Computed values

| Formula | Case | Theory | Remark | 0 K thermochemical threshold energy [eV] |
|---|---|---|---|---|
| gas-phase dissociative ionization e⁻ + GeF(dmamp) → GeF + dmamp⁺ (rearranged) + 2 e⁻ | dmamp: 1-dimethylamino-2-methyl-2-propoxo | PBE0-D3(BJ)//ωB97X-D3(BJ) | not checked against measurements | 9.37 |
| the gas-phase ion-pair formation e⁻ + TiCpF3 → TiCpF2⁺ + F⁻ + e⁻ | - | PBE0-D3(BJ)//ωB97X-D3(BJ) | not checked against measurements | 9.68 |